DFT results

Within PET-OMat-S+D3(BJ) (machine-learned potential), ordered W₀.₅Mo₀.₅Si₂ (P2, monoclinic) is found to have a bulk modulus of 226 GPa.
Within PET-OMat-S (machine-learned potential), tetragonal HfO₂ is found to have a bulk modulus of 177 GPa. When HfO2 (PbCl2 type, Pnma) is measured, the bulk modulus is 340 GPa.